{"compound": "Al3P2As", "space_group": "I-4m2", "method": "WC", "hole mass (harmonic mean over directions) [m_e]": 0.305}
{"compound": "NbSe₆SnTa", "space_group": "P3m1, No. 156", "method": "PBEsol+DMFT", "largest lasting moment of a d shell in the paramagnet [μB]": 0.223, "largest instantaneous moment of a d shell [μB]": 1.717, "mass enhancement of the quasiparticles": 1.101}
{"compound": "N₂O₃Sc₄", "space_group": "C2/m, No. 12", "method": "DSH+SOC", "calculated band gap [eV]": 3.8}
{"compound": "BiSe₂Tl", "space_group": "R3m, No. 160", "method": "optB88-vdW", "lowest optical phonon at the zone centre (negative if imaginary) [cm⁻¹]": 40.69}
{"compound": "BaFeO₆Se", "space_group": "P312, No. 149", "method": "r²SCAN", "remark": "doubtful", "density [g/cm³]": 5.048, "mean distance to the nearest neighbour [Å]": 1.912, "lattice constant a [Å]": 4.912}
{"compound": "CoNiZn₂", "space_group": "P4/mmm, No. 123", "method": "GGA-PBEsol", "elastic Debye temperature [K]": 428.6}
{"compound": "Ba₅Bi₂O₂", "space_group": "P4/mmm, No. 123", "method": "GGA-PBEsol", "remark": "doubtful: the gap is so narrow that the bands may be crossed or inverted", "calculated band gap [eV]": 0.1}
{"compound": "Ag4Al", "space_group": "Immm", "method": "r²SCAN", "density [g/cm³]": 9.060, "mean distance to the nearest neighbour [Å]": 2.836, "lattice constant a [Å]": 2.912, "lattice constant b [Å]": 3.950, "lattice constant c [Å]": 14.61, "mean distance from the Al site to its 12 nearest neighbours [Å]": 2.854}